Simulation summary

SmIr2Si2 (P4/nmm), Ir-193 Mossbauer data by DFT (r2SCAN) → mean isomer shift against Ir metal 0.67 mm/s
RuIr3 (I4/mmm), 193Ir Mössbauer spectrum by DFT (r2SCAN) → mean isomer shift against Ir metal 0.41 mm/s
Ti5MoIr4 (P4/mmm), 193Ir Mössbauer spectrum by DFT (r2SCAN) → mean isomer shift against Ir metal 1.33 mm/s
Mg5Ir6Si (Immm), Ir-193 Mossbauer data by DFT (r2SCAN) → mean isomer shift against Ir metal -0.36 mm/s
Hf3ZrIr12 (P4/mmm), Ir-193 Mossbauer data by DFT (r2SCAN) → mean isomer shift against Ir metal 0.56 mm/s
Ba2RhIr3Sb4 (P-4m2), Ir-193 Mossbauer data by DFT (r2SCAN) → mean isomer shift against Ir metal -0.35 mm/s